Computed values

Crystal & Symmetry & System & Theory & Distance between Ta and its closest neighboring atom at the core, charge 0 [Å] & Löwdin charge on Ta at the dislocation core in charge state 0 [e] & Hirshfeld moment on the Ta atom at the dislocation core (q = 0) [Bohr magnetons] & Distance of the lowest-energy site from the dislocation core centre, charge state 0 [Å] & Excess Voronoi volume of its most stable site in the clean dislocation core, for charge state 0 [%] \\
\hline
Si & Fd$\bar{3}$m, no. 227 & Ta_i at the core of the vacancy-type Frank partial dislocation, Burgers vector 1/3⟨111⟩, line along ⟨110⟩, fault plane (111), core structure: 5/7 ring, with every atom fourfold, one defect per 15.4 Å of line & DFT (r2SCAN) & 2.44 & 0.16 & 0.26 & 1.7 & 2.8 \\